Calculated properties

- half-Heusler MgPtSb: r²SCAN C11 150 GPa, C12 82.7 GPa, C44 41.4 GPa
- hexagonal Sc₃Pd₂CuAl₃ (space group P6̄2m, hexagonal): r²SCAN C11 186 GPa, C12 72.3 GPa, C13 96.1 GPa, C33 132 GPa, C44 73.2 GPa
- monoclinic Pt₈B₂P (space group C2/m, monoclinic): r²SCAN C46 33.8 GPa
- orthorhombic Sr₂CuGe₃ (space group Fmmm, orthorhombic): r²SCAN C11 151 GPa, C12 18.3 GPa, C13 35.9 GPa, C22 97.3 GPa, C23 16.6 GPa, C33 153 GPa
- monoclinic sodium orthoniobate (space group C2/m, monoclinic): r²SCAN C11 161 GPa, C12 49.4 GPa, C13 30.4 GPa, C22 151 GPa, C23 25.8 GPa, C33 153 GPa
- trigonal NiIr₂ (space group P3̄m1, trigonal): r²SCAN C11 610 GPa, C12 206 GPa, C13 159 GPa, C33 548 GPa, C44 156 GPa, C14 -39.8 GPa
- Ba2Ti11O24 (space group P1): r²SCAN C24 -4.2 GPa, C25 -1.0 GPa, C26 0.3 GPa, C34 16.7 GPa, C35 17.9 GPa, C36 13.4 GPa
- cubic Gd₄IrIn (space group F4̄3m, cubic): r²SCAN C11 108 GPa, C12 43.5 GPa, C44 26.3 GPa